Computed values

compound & system & theory & remark & preferred charge state for a Fermi level at the Si valence-band edge [e] & stable charge state with the Fermi level at the conduction band minimum of Si [e] \\
\hline
O₂Si-back-bonded Si dangling bond near the SiO2/Si(111) interface & distance from interface 1 into the amorphous SiO2: 1.4 Å & HISS & one site in one model; shallow levels aren't counted & 1 & 0.00 \\
an N vacancy near the interface of Si4O5N2 on Si(001) & 4.1 Å into the amorphous Si4O5N2 from interface 1, at a site bonded to 3 Si & r²SCAN & one site in one model; shallow levels aren't counted; the defect moves or rebonds away from this site; includes a wider rearrangement of the stack & 1 & -1 \\
interstitial H near the interface of Al2O3 on Si(001) & 7.9 Å into the Si from interface 2, the lower (001) face of Si against Al2O3, bonded to 2 Si at charge +1, bonded to 1 Si at charge -1 & HISS & one site in one model; shallow levels aren't counted & 1 & -1 \\
trivalent silicon defect bonded to three Si atoms near the interface of Al-doped HfO2/SiO2 on Si(001) & 0.7 Å inside the Si from interface 1, where its top (001) surface meets SiO2 & TASK & one site in one model; shallow levels aren't counted & 0.00 & -1 \\
Si DB backed by three Si atoms near the Si(001)/HfO2 interface & 0.6 Å inside the Si from interface 1, where its top (001) surface meets HfO2 & r²SCAN & one site in one model; shallow levels aren't counted & 0.00 & -1 \\
silicon dangling bond with two Si neighbors and one O neighbor, near the interface of a ZrO2/SiO2 bilayer on Si(001) & 0.6 Å inside the Si from interface 1, where its top (001) surface meets SiO2 & HSE & one site in one model; shallow levels aren't counted & 1 & 0.00 \\
an N vacancy near the interface of Si3N4 on Si(001) & 3.2 Å into the amorphous Si3N4 from interface 1, at a site bonded to 3 Si & r²SCAN & one site in one model; shallow levels aren't counted; the defect moves or rebonds away from this site & 1 & -1 \\